First-principles data

compound; space group; functional; result
monoclinic O₇Si₂SnZr; C2; MACE-MPA-0 (machine-learned potential); lowest ω_opt(Γ) (< 0 if imaginary) 37.27 cm⁻¹
trigonal AlBGa₂P₄; P3m1; DFT (PBEsol); "lowest ω_opt(Γ) (< 0 if imaginary) 66.93 cm⁻¹; orientation-averaged phonon thermal conductivity at 300 K 21.00 W m-1 K-1; κ_L (⊥ c, 300 K) 23.11 W m-1 K-1; c-axis lattice thermal conductivity at 300 K 16.80 W m-1 K-1; mean κ_lat of the monoisotopic crystal at T = 300 K 21.59 W m-1 K-1"